First-principles data

β-Si3N4(0001) functionalized with NH2 at 6.0/nm² and NH at 6.0/nm², band of the free N-H stretch of weakly hydrogen-bonded NH2 bonded to Si (one mode per cell) at the reacting site after the step N-HfCl3* + NH3 → N-HfCl2(NH2)* + HCl (earlier: HfCl4 binds at N-H and loses Cl as HCl), 1.5 nm² supercell by DFT (PBEsol) (remark: not checked against measurements; the product may have lower forms; rough, from few k-points) => infrared intensity (per cell, summed over both in-plane directions) 39 km/mol
amorphous SiO2 with 4.1 Si-CH3 per nm², band of the symmetric C-H stretch of CH3 bonded to Si (6 modes per cell), 1.5 nm² supercell by DFT (PBEsol) (remark: not checked against measurements; one small patch, and a learned potential made the glass) => infrared intensity (per cell, field normal to the surface) 4.3 km/mol